{"formula": "corundum (aluminum(III) oxide)", "case": "Cuᵢ–N_O pair, charge +3, spin 3/2, about C1 symmetry, nucleus: O with 4 Al at 1.90 to 2.13 Å and 1 Cu at 1.92 Å, 2.74 Å from the atom with the most spin, mean of 2 alike", "xc": "r2SCAN on HSE06 geometries", "net spin on the atom (in its Voronoi cell) [electrons]": 0.154}